Al2CaZn4 (1 0 1) surface (space group No. 139), 4.1 Å thick
functional: PBEsol
remark: doubtful
workfunction: 4.50 eV

Co2Ge4La3 (space group No. 12)
functional: LDA
electronic density of states near the Fermi level (within about 0.4 eV): 0.675 states/eV per atom

NiSi2Sr (space group No. 160)
functional: r2SCAN
unit-cell edge length a: 3.913 Å
c-axis lattice parameter: 17.45 Å

Al2Co3Mg (1 1 0) surface (space group No. 123), 8.1 Å thick
functional: LDA
remark: doubtful: it includes the strain energy of another functional's geometry
surface energy γ: 2.52 J m-2

lead disulfide (0 0 1) surface (space group No. 58), 10.9 Å thick
functional: HISS
remark: doubtful: it includes the strain energy of another functional's geometry
surface energy γ: 0.29 J m-2

In2N4ScY (1 0 0) surface (space group No. 119), 9.4 Å thick
functional: PBEsol
conduction band minimum below the vacuum level: 3.07 eV

HgPb3Sn2Te6 (space group No. 6), Te-site As (next to 5 Pb and 1 Sn), site fraction 1/12
functional: HSE06
remark: doubtful: it includes the strain energy of another functional's geometry
substitution energy: 1.12 eV

magnesium telluride (0 1 0) surface (space group No. 59), 21.0 Å thick
functional: LAK
ionisation energy: 6.00 eV

MoNb6 (space group No. 12)
functional: PBEsol
θD from elastic constants: 255.0 K

Cu2Ir (0001) surface (space group No. 164), 12.6 Å thick
functional: r2SCAN
electronic density of states near the Fermi level (within about 0.2 eV): 0.685 states/eV per atom

TiPo (space group P63/mmc)
functional: LDA (VWN)
electronic density of states near the Fermi level (within about 0.2 eV): 0.879 states/eV per atom
Fermi-surface average of vF: 1.921 10⁵ m/s

ordered Cs0.2Rb0.8I (11-20) surface (space group No. 166), 7.8 Å thick
functional: PBEsol
computed lowest direct band-gap energy E_dir: 3.292 eV